Calculated properties

crystal; space group; case; method; volume per atom [Å3/atom]
LiAlSiGeO₆; P2, No. 3; (010)-plane biaxial strain: +1%; r2SCAN; 13.9